First-principles data

compound, system, theory, Mn IAO atomic charge [e], q_IAO(SO4 ligand) [e], mean IAO partial charge on the H₂O ligands [e], max q_IAO(H) [e], spin population at the Mn center
aqueous species Mn(SO4)(H2O)5⁺, "octahedral, quintet, ligand bound by 1 sulfuryl O; ligand, in any protonation state: sulfate", ωB97M-V/SMD//B3LYP-D4 with no outer waters, 1.73, -1.39, 0.13, 0.460, 3.86